Computed values

Compound, Space group, Case, Functional, Remark, Result
β-N4Si3, -, "complex formed by a germanium substitutional on silicon and the nitrogen vacancy, N site with Si coordination number 3 and average bond distance 1.74 Å, supercell moment 0 μB for charge +1, 1 μB for charge 0, metastable atomic arrangement for charge 0", r²SCAN, "such barriers missed their lab check, and real ones can be far lower", "Eb,n (classical, CC diagram, q = +1 before capture) 0.78 eV; nonradiative electron capture barrier in the Marcus approximation, charge state +1 before capture 0.64 eV; classical barrier to hole trapping by the defect in charge state 0, from configuration-coordinate curves 1.38 eV; Marcus barrier height for hole trapping at the defect with charge 0 1.19 eV"
bare monoclinic HfO2(-111), -, "F atom (bonded to 2 Hf of the surface) of reacted F2 (split into 2 × F (on Hf)), coverage 0.76 per nm²", HSE06 ΔSCF on r²SCAN+rVV10 geometries, "its lab check passed, but had no case like this; other products may be lower", "EB(F 1s) (adsorbate-free surface E_vac = 0, calibrated to one experimental line) 689.80 eV"
polar dissociation of an isolated AlH(OSiH3) molecule to AlH⁺ and SiH3O⁻ by electron impact, -, -, B2GP-PLYP-D3(BJ)//ωB97X-D3(BJ), not checked against measurements, thermochemical threshold at 0 K 9.33 eV
MoO2Cl2/bixbyite-In2O3(111) (clean surface), -, "coverage 0.56 × 10¹⁴ cm⁻², molecular state", rev-vdW-DF2//r²SCAN+rVV10, "not checked against measurements; at best metastable, as a reacted form is lower in r2SCAN+rVV10", adsorption energy (negative if bound) -1.52 eV
gaseous Ni(CO)3(py), -, name: tricarbonyl(pyridine)nickel, ωB97M-V//ωB97X-D3(BJ), -, contribution of carbon 2p atomic orbitals to the molecular orbital holding the excess electron in the relaxed anion 69 %; contribution of nitrogen 2p atomic orbitals to the molecular orbital holding the excess electron in the relaxed anion 26 %; rms radius of the added electron's orbital at the anion equilibrium geometry 2.1 angstrom
amorphous indium gallium zinc oxide with an atomic ratio of In:Ga:Zn = 3:1:2, -, "Zn atom (bonded to 4 O at 1.90 to 1.99 Å), quenched structure 6, no defects", LAK on r²SCAN geometries, "such values missed their lab check; a learned potential made the glass; the sign means little, as η is near 1", ⁶⁷Zn NMR quadrupolar coupling parameter C_Q 15.6 MHz
HfNi2Si2, I4/mmm, "(001) top surface, current in that plane and perpendicular to [100], single crystal with fully diffuse surfaces", r²SCAN + a Boltzmann size-effect model, not checked against measurements; its bulk resistivity comes from a calculation that missed its lab check, thin-film resistivity at 295 K and 5 nm thickness 28.0 μΩ·cm; thin-film resistivity at 295 K and 10 nm thickness 22.3 μΩ·cm; thin-film resistivity at 295 K and 20 nm thickness 18.9 μΩ·cm
amorphous InGaZnO4, -, "Zn atom (with a share of the trapped electrons; neighbours O at 1.98, 2.01 and 2.04 Å; nearest metal Ga at 2.82 Å; 1.65 Å from the defect) at an O vacancy (charge 0; the missing O was bonded to 2 Ga and 1 Zn; nearest metals Ga at 1.6 Å, Zn at 1.6 Å, Ga at 1.7 Å, Zn at 3.1 Å and In at 3.3 Å)", r²SCAN, such values missed their lab check; a learned potential made the glass, ⁶⁷Zn NMR quadrupolar coupling parameter C_Q 18.6 MHz; EFG tensor asymmetry 0.62
pristine Ru(0001), -, "reaction Ru(EtCp)(dmpd) → C14H19Ru* + H* (by C-H scission; Ru(EtCp)(dmpd) = (2,4-dimethylpentadienyl)(ethylcyclopentadienyl)ruthenium) at a full inhibitor layer of bis(dimethylamino)dimethylsilane (bound by SiMe2(NMe2)2 → SiC6H17N2* + ½ H2; 1.9 per nm²), less one molecule per cell,, at a gas pressure of 10 Pa, in a 1.57 nm² simulation cell", transition-state theory on optB88-vdW//r²SCAN+rVV10, not checked against measurements; an unconfirmed saddle; with estimated vibrations, "Arrhenius parameter Ea for the rate constant from the adsorbed state at 250 °C 0.54 eV; log10 k_fwd (k_fwd in s⁻¹, adsorbed reactant) at 250 °C 8.8; base-10 logarithm of the reverse rate coefficient in s⁻¹ at 250 °C 5.5; log10 of the reactive uptake coefficient at 250 °C 0.0"
gaseous InMe(OAc)⁻, -, "singlet, anion of: (acetato)(methyl)indium", ωB97X-D3(BJ), -, distance from central In to ligand C 2.269 angstrom; shortest In–O bond length (central atom to ligand) 2.536 angstrom; longest In–O distance from the central atom to a ligand 2.548 angstrom; minimum bond angle θ(C–In–O) 87 deg; widest C–In–O angle 89 deg; oxygen–indium–oxygen angle 52 deg
the reaction CH3CH2O* → CH3CHO* + H* on Rh(111), -, -, harmonic transition-state theory on RPBE//rev-vdW-DF2, -, log10 of the forward rate constant in s⁻¹ at 200 °C 6.7; log10 of the forward rate constant in s⁻¹ at 300 °C 7.8; log10 of the forward rate constant in s⁻¹ at 400 °C 8.5; base-10 logarithm of the per-site reverse rate constant in s⁻¹ at 300 °C and unit coverages 7.2
AsGa, F-43m, "C substituting for Ga at the As core of a 90° Shockley partial, Burgers vector 1/6⟨112⟩, line along ⟨110⟩, glide plane (111), core structure: glide set, with the double-period reconstruction, one defect per 16.0 Å of line", r²SCAN, -, "shortest interatomic distance from C in the bulk crystal (charge state +1) 2.11 angstrom; q_Löwdin(C), bulk, defect charge +1 -0.46 e"